corundum (Al2O3), Cl–Mg complex (Cl(O)–Mg(Al)), charge 0, atom: Cl with 3 Al at 2.12 to 2.24 Å, 1 Mg at 2.29 Å and 5 O at 2.70 to 2.71 Å, part of the defect by PBEsol ΔSCF on r2SCAN geometries (remark: such values missed their lab check, which had only other elements) => Cl 2p XPS chemical shift vs. Cl on the O site (q = +1) -0.65 eV
tetragonal SrTiO3, substitutional Pd impurity at the Ti site (Pd(Ti)), charge -2, spin 1, about Ci symmetry, nucleus: Ti with 6 O at 1.80 to 2.02 Å, 3.89 Å from the atom with the most spin, mean of 2 alike by DD-PBE0 on HSE06 geometries (remark: hardly checked against measurements for such a metal; some of the distortion may be the host's own; the orbital term is left out, and may be large) => axial component of the ⁴⁷Ti hyperfine tensor, (A∥ − a_iso)/2 -0.66 MHz
single Bi adatom at an A step (with a square microfacet) of Re(0001) by DFT (PBEsol) => energy change on moving from the terrace to the foot of the step -1.078 eV
a-Ga-Zn-O (cation ratio Ga:Zn = 5:1), O atom (bonded to 2 Ga and 1 Zn; 2.77 Å from the defect) at an O vacancy with one H 2.4 Å away (charge -1; as H on metal; the missing O was bonded to 3 Ga; the metals nearest to the vacant site are Ga at 1.5 Å, Ga at 1.7 Å, Ga at 2.1 Å, Ga at 3.1 Å and Zn at 3.4 Å) by HSE06 on r2SCAN geometries (remark: such values missed their lab check; a learned potential made the glass; metals trap two of the electrons) => ¹⁷O quadrupole coupling C_Q (eQV_zz/h) 5.64 MHz
atomic Si adsorbed on Si-terminated Mo3Si(110) precovered with 17.7 Si per nm², 1.35 nm² cell by RPBE//rev-vdW-DF2 (remark: the same calculation in rev-vdW-DF2 missed its lab check on clean surfaces; the surface itself rearranges; the search may have missed a lower arrangement of the layer) => formation energy w.r.t. SiH4(g) + H2(g) 0.02 eV, adsorption energy difference from the bare surface (positive if weaker) 0.32 eV
bare (110)-oriented molybdenum surface, C atom (bonded to H and 2 C, and to 3 Mo of the surface) of intact adsorbed HfCp2Me2, coverage 0.89 per nm² by r2SCAN ΔSCF on r2SCAN+rVV10 geometries (remark: not checked against measurements; partly dissociated, with a bond stretched by over 18%; at best metastable, as a reacted form is lower) => core-level C 1s binding-energy shift (relative to C bonded to H, 2 C and Hf in gaseous HfCp2Me2, after adding the adsorbate-free surface's work function) -0.65 eV
perovskite BaTiO3 with 2 Pb for Ba in 8 formula units, one quasi-random cell, stress-free, space group Cm by r2SCAN+rVV10 (remark: not checked against measurements) => O character of the VBM 0.87, Pb character of the VBM 0.11, Ti contribution to the conduction band minimum 0.94, O contribution to the conduction band minimum 0.05
Ho-substituted polar orthorhombic HfO2 with Ho on 12.5% of cation sites and 3.12% of the O sites vacant to compensate it, stress-free, one quasi-random Hf28Ho4O62 cell, single domain, axis 1 the long one and 3 along the polarization as counted from fluorite by r2SCAN+rVV10 (remark: not checked against measurements) => stiffness coefficient C44 80 GPa, stiffness coefficient C55 61 GPa, stiffness coefficient C66 107 GPa
α-PbO2-type TiO2 with 1 Dy and 1 Ta both substituting for Ti per 16 formula units, lowest arrangement found, stress-free, space group P1 by r2SCAN+rVV10 (remark: not checked against measurements; the α-PbO2-type cell's phonons weren't tested) => shortest crystallographic axis length 4.600 Å, second-largest lattice parameter 4.933 Å, longest cell parameter 5.525 Å, volume per formula unit 31.34 Å^3, largest deviation of an atom from its ideal position 0.36 Å
Si(100)-(2×1) surface made up of H–Si–Si–NH2 dimers with all NH2 groups on one side of the row, band of the Hf-N stretch of NH bonded to Hf and Si (one mode per cell) at the reacting site after the step N-H* + Hf(NEtMe)4 → N-Hf(NEtMe)3* + HNEtMe, 1.2 nm² cell by DFT (PBEsol) (remark: the product may have lower forms) => band position (harmonic approximation) 450 cm^-1
GaN:As (P63mc, [As] = 2.7×10²¹ cm⁻³, 6.25% of N sites), periodic array of neutral dopants, at the undoped r2SCAN lattice, no spin-orbit coupling by LAK on r2SCAN geometries (remark: not checked against measurements; the valence band edge is ill-defined) => shift of the lowest VBM sublevel (doped − undoped) -0.228 eV, spectral weight w of the lowest-lying state split from the VB edge 61 %, doping-induced shift of the second-lowest sublevel of the split valence band edge 1.181 eV, spectral weight of the second-lowest sublevel of the split valence band edge 29 %
MgO, Ti–H complex (Ti(Mg)–H(i)), charge -1, spin 1, about C3v symmetry by hybrid DFT (HSE06) => integrated spin density summed over all H sites 0.06 electrons, integrated spin density summed over all Mg sites 0.08 electrons, integrated spin density summed over all O sites 0.23 electrons, integrated spin density summed over all Ti sites 1.63 electrons